Computed values

Compound & Symmetry & System & Theory & Remark & Formation energy [eV] \\
\hline
ScPd5S & P4/mmm & neutral Sc antisite on the Pd site (ScPd) (12-fold site), 28-atom cell, μi = μi(pure element) & PBEsol & - & 0.43 \\
CoC4N2H8O4 & C2/m & neutral H interstitial (H_i), 38-atom cell, μi = μi(pure element) & r2SCAN & doubtful: it includes the strain energy of another functional's geometry & 1.14 \\
Hf3Zr3CN5 & P3m1 & neutral Hf monovacancy (VHf) (site 1 of 3), 36-atom cell, μi = μi(pure element) & HSE06 & doubtful: it includes the strain energy of another functional's geometry & 3.05 \\
NbFeB4 & P6/mmm & neutral Fe vacancy, 24-atom cell, from the pure elements & LDA & doubtful: it includes the strain energy of another functional's geometry & 0.48 \\